Simulation summary

formula, space group, case, theory, result
I1 O4 Y3, P4/mmm, -, GGA-PBEsol, hole effective mass (harmonic mean over directions) 1.139 m0; shear modulus (VRH average) 28.29 GPa; aggregate Young's modulus Y (VRH) 74.51 GPa; C11 188.8 GPa; C12 66.68 GPa
Br2 Se2 Zr1, C2/m, ε_biax = -2.4% in the (001) plane, rVV10, lowest zone-centre optic mode frequency (negative when imaginary) 56.81 cm^-1